DFT results

Compound; Symmetry; Method; Calculated least direct gap [eV]
Rb2NiF6; Fm-3m; HSE; 4.67